With DFT (PBEsol), we obtain for ordered LuP0.75Sb0.25 (Cmmm, no. 65) a minimum optical phonon frequency ω_min at the Γ point (imaginary modes negative) of 72.35 cm⁻¹.
Calculations on Ca4Pd4LiZn (C2/m, no. 12) with DFT (r2SCAN) yield an average Li-site bond length (4 nearest neighbors) of 2.639 angstrom.
Calculations on PdCu7 (Fm-3m, no. 225) with DFT (LDA) yield a N(E) within ~0.2 eV of EF of 0.282 states/eV per atom.
Calculations on Ca2ZnSSe2 (Cmc21, no. 36) with MACE-MPA-0 (machine-learned potential) yield a minimum optical phonon frequency ω_min at the Γ point (imaginary modes negative) of 60.53 cm⁻¹.
With DFT (LDA), we obtain for ZrTe2Cl2 (C2/m, no. 12) a computed band gap of 0.00 eV.
Calculations on Au5Al (P4/mmm, no. 123) (on the lattice of Pt5Al) with DFT (r2SCAN) (remark: doubtful) yield a ħω_p,c of 7.348 eV.
With SevenNet-0 (machine-learned potential), we obtain for Cu2Ga2SO3 (Cm, no. 8) (on the lattice of Cu2In2SO3) (remark: without LO-TO splitting) a highest phonon wavenumber at q = 0 (without LO–TO splitting) of 621 cm⁻¹.
Calculations on Pb2SrHf2O7 (I4/mmm, no. 139) with rev-vdW-DF2 yield an electron band mass of 0.64 mₑ.